{"compound": "rhombohedral InCdSbS", "space_group": "R3m", "system": "Cd-site Cu, 1/7 substitution", "method": "GAM", "remark": "doubtful", "ΔE_sub [eV]": 1.2}
{"compound": "tavorite-type LiPVO4F", "method": "HISS", "remark": "doubtful", "theoretical largest spacing between adjacent energy levels near the Fermi level [eV]": 4.604}
{"compound": "(0 1 0)-oriented monoclinic SnPb3Se2Te2 surface", "space_group": "Cm", "system": "film thickness 6.6 Å", "method": "HSE06", "IP [eV]": 4.7}
{"compound": "PtSrBaSi", "system": "(11-20)-cut slab, about 11 Å thick, orientation given in the ordered crystal's axes, with calcium in place of the outermost barium", "method": "HISS+SOC", "theoretical band gap Eg [eV]": 0.0}
{"compound": "(1 0 0)-oriented orthorhombic PtCaGe surface", "space_group": "Imm2", "system": "film thickness 8.6 Å", "method": "HSE06", "remark": "doubtful: it includes the strain energy of another functional's geometry", "surface formation energy [J/m2]": 1.1}
{"compound": "monoclinic BiScK2Te4", "space_group": "P2/m", "method": "DSH", "theoretical largest spacing between adjacent energy levels near the Fermi level [eV]": 2.308, "theoretical energy of the lowest unoccupied state relative to the highest occupied state [eV]": 2.308}
{"compound": "D019 Ir3W", "space_group": "P63/mmc", "method": "HSEsol", "mean density of states in a window of roughly ±0.4 eV centred on EF [states/eV per atom]": 0.396}
{"compound": "δ′-niobium mononitride", "space_group": "P63/mmc", "system": "Nb-site Ba, 1/24 substitution", "method": "mBEEF", "mean density of states in a window of roughly ±0.4 eV centred on EF [states/eV per atom]": 0.243}
{"compound": "(0 1 0)-oriented monoclinic Al2Si2O7 surface", "space_group": "C2/m", "system": "film thickness 8.1 Å", "method": "MACE-MPA-0+D3(BJ) (machine-learned potential)", "surface formation energy [J/m2]": 1.4}
{"compound": "monoclinic Sb2AsS2", "space_group": "C2/m", "system": "S-site Al (3-fold site), 5% Al-doped", "method": "r2SCAN+D3(BJ)", "mean density of states in a window of roughly ±0.4 eV centred on EF [states/eV per atom]": 0.123}
{"compound": "(0 1 0)-oriented monoclinic CdMg5S6 surface", "space_group": "C2/m", "system": "film thickness 11.1 Å", "method": "HSE06", "theoretical band gap Eg [eV]": 2.5}
{"compound": "Nb4O5", "space_group": "P42/nmc", "system": "As substituting for O (site 2 of 2), 1 in 20", "method": "MACE-MPA-0 (machine-learned potential)", "ΔE_sub [eV]": 5.7}
{"compound": "(0 1 0)-oriented monoclinic TaTi2Zr3N6 surface", "space_group": "C2/m", "system": "film thickness 9.4 Å", "method": "r2SCAN+SOC", "vacuum work function [eV]": 2.7}
{"compound": "VB2", "space_group": "P-3m1", "system": "Te substituting for B, 1 in 36", "method": "optB88-vdW", "mean density of states in a window of roughly ±0.4 eV centred on EF [states/eV per atom]": 0.487}
{"compound": "SnGe2SiSe8", "space_group": "P-4", "method": "HSE06", "a-axis length [Å]": 6.030, "c-axis lattice parameter [Å]": 9.681}
{"compound": "cubic Cu5Sc", "space_group": "F-43m", "method": "optPBE-vdW", "mean density of states in a window of roughly ±0.4 eV centred on EF [states/eV per atom]": 0.525}
{"compound": "rhombohedral AuPdPt2Mg4", "space_group": "R-3m", "system": "Pt-site Cu, 1/8 substitution", "method": "r2SCAN-L", "mean density of states in a window of roughly ±0.4 eV centred on EF [states/eV per atom]": 0.330}
{"compound": "Mn2Ga5", "system": "(100) film, about 9 Å thick, with Sn for the outermost Ga", "method": "r²SCAN", "remark": "doubtful", "vacuum work function [eV]": 4.1}
{"compound": "monoclinic Nb3CN2", "space_group": "P21", "system": "N-site H (site 1 of 2), 1/8 substitution", "method": "HSEsol+SOC", "mean density of states in a window of roughly ±0.4 eV centred on EF [states/eV per atom]": 0.269}
{"compound": "orthorhombic Sn2CaBaO6", "space_group": "Pmn21", "method": "evGW@r2SCAN", "theoretical largest spacing between adjacent energy levels near the Fermi level [eV]": 3.979, "theoretical energy of the lowest unoccupied state relative to the highest occupied state [eV]": 3.979}
{"compound": "monoclinic Sc6GeS5", "space_group": "C2/m", "method": "optB86b-vdW", "remark": "doubtful: it includes the strain energy of another functional's geometry", "ΔEf [eV per atom]": -1.9}
{"compound": "orthorhombic GaAu2Ba5", "space_group": "Fmmm", "system": "Au-site Ag, 1/8 substitution", "method": "PET-OMat-S (machine-learned potential)", "ΔE_sub [eV]": 1.0}
{"compound": "SrIr2Si2", "space_group": "I4/mmm", "system": "neutral Ir-on-Si antisite, 45-atom cell, from the pure elements", "method": "HSE06", "remark": "doubtful: it includes the strain energy of another functional's geometry", "formation energy E_f [eV]": 2.8}
{"compound": "(1 0 0)-oriented tetragonal Ag4Ti surface", "space_group": "I4/m", "system": "film thickness 12.8 Å", "method": "HSE06", "vacuum work function [eV]": 4.2}
{"compound": "Mn3Fe2Co", "space_group": "Cmm2", "system": "(010) surface, 3.9 Å film", "method": "HSE12", "net magnetization [μB per atom]": 3.3}
{"compound": "(1 0 0)-oriented tetragonal Ti8Si surface", "space_group": "I4/mmm", "system": "film thickness 12.9 Å", "method": "N12", "vacuum work function [eV]": 3.3}
{"compound": "(0 1 0)-oriented monoclinic PdSr2Ge2 surface", "space_group": "C2/m", "system": "film thickness 6.6 Å", "method": "r²SCAN", "avg. NN distance rNN [Å]": 2.716, "distance between the top and bottom atomic planes of the slab [Å]": 4.705, "shortest interatomic contact [Å]": 2.336}
{"compound": "rhombohedral PtV3Hf2", "space_group": "R-3m", "system": "Pt-site Pd, 1/4 substitution", "method": "optB88-vdW", "mean density of states in a window of roughly ±0.4 eV centred on EF [states/eV per atom]": 0.960}
{"compound": "TaW3S3Se5", "space_group": "P1", "system": "Re substituting for W (next to 1 S and 5 Se), 1 in 6", "method": "rVV10", "ΔE_sub [eV]": 0.8}
{"compound": "orthorhombic Ga4Cu2AuAg3", "space_group": "Amm2", "method": "PET-OMat-S (machine-learned potential)", "cell volume per atom [Å³ per atom]": 16}
{"compound": "(0 0 1)-oriented monoclinic Co2Sc5 surface", "space_group": "C2/c", "system": "film thickness 12.6 Å", "method": "GGA-PBEsol", "mean density of states in a window of roughly ±0.2 eV centred on EF [states/eV per atom]": 1.095}
{"compound": "(0 1 0)-oriented orthorhombic InMgLiO3 surface", "space_group": "Imm2", "system": "film thickness 8.6 Å", "method": "r²SCAN", "IP [eV]": 5.6}